r2SCAN run on TaAs2 in C2/m finished: root-mean-square displacement of Ta along one axis at 298 K = 0.052 Å, root-mean-square displacement of As along one axis at 298 K = 0.063 Å
r2SCAN run on Zr2Li6O7 in C2/c, No. 15 finished: vibrational free energy F_vib at T = 50 K = 69 meV atom⁻¹, vibrational free energy F_vib at T = 100 K = 68 meV atom⁻¹, vibrational free energy F_vib at T = 200 K = 61 meV atom⁻¹, vibrational free energy F_vib at T = 298 K = 47 meV atom⁻¹, vibrational free energy F_vib at T = 600 K = -31 meV atom⁻¹, vibrational free energy F_vib at T = 1000 K = -190 meV atom⁻¹
r2SCAN + spin-orbit coupling run on Ga2AgAsSe2 in I-4m2, No. 119, hole transport (remark: The undoped crystal's own electrons and holes change the coefficient by 10 μV/K or more up to 10¹⁹ per cm³ at 600 K and up to 10¹⁹ at 900 K, and the second set's often at heavier doping and lower temperature too. Those values, of which some even have their sign reversed, hang on the gap, and on giving electrons and holes the same relaxation time. r2SCAN usually makes a gap too narrow. HSE06 gives these bands a gap of 0.84 eV) finished: maximum S²σ/τ at 300 K for abs(S) ≥ 100 μV/K = 9.5 ×10¹⁰ W/(m K² s)
HSE06 + spin-orbit coupling run on n = 2 Ruddlesden–Popper Hf2Ba3S7 finished: intrinsic Seebeck coefficient at 900 K with DOS scattering = -854 μV/K